mTASK predicts that triclinic Mo<sub>2</sub>O<sub>2</sub>ICl<sub>7</sub> in P1, No. 1 has a m<sub>e</sub>* of 1.72 m0.

r2SCAN+SOC predicts that the (10-10) surface of TiPo in P63/mmc (9.7 Å film) has a D(E) averaged from about 0.2 eV below to about 0.2 eV above E<sub>F</sub> of 0.993 states/eV per atom.

GGA-PBEsol gives Ge<sub>Si</sub> (4-fold site) in tetragonal Sr<sub>2</sub>MgAu<sub>4</sub>Si<sub>3</sub> in P-4m2, No. 115 (1-in-12 replacement) a D(E) averaged from about 0.4 eV below to about 0.4 eV above E<sub>F</sub> of 0.391 states/eV per atom.

r2SCAN meta-GGA predicts that Hf<sub>Zr</sub> (site 1 of 2) in tetragonal Zr<sub>3</sub>In in I4/mmm, No. 139 (1-in-27 replacement) has a D(E) averaged from about 0.4 eV below to about 0.4 eV above E<sub>F</sub> of 0.873 states/eV per atom.

HSE06 hybrid DFT predicts that the (110) surface of NbW3Mo2 in Imma (6.1 Å film) (remark: doubtful: it includes the strain energy of another functional's geometry) has a surface energy per unit area of 3.88 J m-2.

PET-OMat-S (machine-learned potential) gives tetragonal Sc<sub>3</sub>Ru<sub>2</sub>Cu(110) surface in P4/mmm, No. 123 (d<sub>slab</sub> = 4.5 Å) a surface energy per unit area of 1.49 J m-2.

r2SCAN meta-GGA gives Ta<sub>Mo</sub> (site 1 of 2) in orthorhombic Mo<sub>2</sub>RhCo<sub>5</sub> in Amm2, No. 38 (1-in-8 replacement) (remark: doubtful) a ΔE<sub>sub</sub> of -0.96 eV.

vdW-DF-cx gives a neutral Y-on-Ag antisite in CaY2Ag6 in P6/mmm (27-atom cell) a D(E) averaged from about 0.4 eV below to about 0.4 eV above E<sub>F</sub> of 0.652 states/eV per atom.

HSEsol predicts that cubic RuPdGa<sub>2</sub>(110) surface in Fm-3m, No. 225 (d<sub>slab</sub> = 10.7 Å) has a calculated band gap E<sub>g</sub> of 0.00 eV.

N12 predicts that Cd<sub>Sc</sub> in orthorhombic UScS<sub>3</sub> in Cmcm, No. 63 (1-in-6 replacement) has a D(E) averaged from about 0.4 eV below to about 0.4 eV above E<sub>F</sub> of 0.945 states/eV per atom, a spin polarization near the Fermi level of 82.85 %, a net spin magnetization integrated over the cell of 15.43 μ_B and a largest atomic spin magnetic moment of 2.433 μ_B.

optB88-vdW predicts that hexagonal YZrCu<sub>2</sub>Ga<sub>2</sub>(11-20) surface in P-6m2, No. 187 (d<sub>slab</sub> = 6.4 Å) has a calculated band gap E<sub>g</sub> of 0.00 eV.

MACE-MPA-0 (machine-learned potential) gives Cu2Ni3Sn2 in Cm a formation energy of 0.04 eV per atom.

GGA-PBEsol predicts that neutral V<sub>Zr</sub> (3-fold site) in rhombohedral Zr<sub>4</sub>C<sub>3</sub>P in R-3m, No. 166 (relative to the pure elements, supercell of 32 atoms) has a formation energy E<sub>f</sub> of 6.82 eV.

r2SCAN meta-GGA predicts that a vanadium-on-titanium substitution (site 1 of 2) in tetragonal titanium trialuminide in I4/mmm, No. 139 (V doping level: 12.5%) has a D(E) averaged from about 0.4 eV below to about 0.4 eV above E<sub>F</sub> of 0.366 states/eV per atom.

GGA-PBEsol gives orthorhombic AgCoF<sub>4</sub>(010) surface in Cmmm, No. 65 (d<sub>slab</sub> = 3.6 Å) (remark: not the ground state) a largest atomic spin magnetic moment of 2.949 μ_B.

MVS predicts that Ge<sub>Sb</sub> in hexagonal Ti<sub>2</sub>PSb in P6<sub>3</sub>/mmc, No. 194 (1-in-8 replacement) has a D(E) averaged from about 0.4 eV below to about 0.4 eV above E<sub>F</sub> of 0.469 states/eV per atom.